Simulation summary

We ran DFT-r2SCAN on EuAu₅Ga (I-4m2) and found that its magnetization M is 0.99 Bohr magnetons per atom.